Calculated properties

| formula | space group | system | method | Debye characteristic temperature from elastic data [K] |
|---|---|---|---|---|
| Hf2RuRh | P4/mmm | 1 + 1 superlattice | DFT-PBEsol | 286.0 |
| Pb3Se2I2 | C2/m | - | PET-MAD-S 1.6 (machine-learned potential) | 110.5 |
| Ba4Hg3Ga | Pmm2 | - | PET-OMat-S (machine-learned potential) | 95.68 |
| ZrTiMn2Co2 | Imm2 | 1 + 1 superlattice | PET-OMat-S (machine-learned potential) | 373.7 |
| Nb6InSn | Pm-3 | 1 + 1 superlattice | SevenNet-l3i5 (machine-learned potential) | 279.1 |
| Pd3CuAgSb | Pmmm | 1 + 1 superlattice | DFT-PBEsol | 285.0 |
| Hf3Al | Pmmn | - | MACE-MPA-0 (machine-learned potential) | 248.3 |
| Mo2FeCoIr4 | Pmmm | 1 + 1 superlattice | DFT-PBEsol | 488.2 |
| Ti2MgZnGa2 | P-3m1 | 2 + 2 superlattice | DFT-PBEsol | 468.6 |
| ScNiGa | Imma | - | SevenNet-l3i5 (machine-learned potential) | 368.7 |
| Ti4Sn2CP | P-3m1 | 1 + 1 superlattice | PET-OMat-S (machine-learned potential) | 443.6 |
| TaRuCoPt | Pmmm | - | MACE-MPA-0 (machine-learned potential) | 411.9 |
| Zr3SiB | Cmcm | - | PET-OMat-S (machine-learned potential) | 428.2 |
| Cr6CuPt | Pm-3 | 1 + 1 superlattice | SevenNet-0 (machine-learned potential) | 273.2 |
| ZrNbMo2SiGe | Pm | 1 + 1 superlattice | PET-MAD-S 1.6 (machine-learned potential) | 448.2 |
| WPt2Co | Ama2 | - | SevenNet-0 (machine-learned potential) | 242.4 |
| LaSc3As2P2 | Cmmm | 1 + 1 superlattice | MACE-MPA-0 (machine-learned potential) | 396.6 |
| BaSrSb4 | Pm | 1 + 1 superlattice | PET-OMat-S (machine-learned potential) | 175.9 |
| PtAuAl | Cmme | 2 + 2 superlattice | DFT-r2SCAN | 191.6 |
| AgNi | Cmmm | - | PET-OMat-S (machine-learned potential) | 287.2 |
| RuPt4Au | Amm2 | - | PET-OMat-S (machine-learned potential) | 214.2 |
| HfNbSi2C4 | Pm | 1 + 1 superlattice | PET-MAD-S 1.6 (machine-learned potential) | 512.3 |
| TaNbN2 | Pbcm | 2 + 2 superlattice | DFT-PBEsol | 647.0 |
| AgAuAl2 | Pm | 1 + 1 superlattice | MACE-MPA-0 (machine-learned potential) | 242.0 |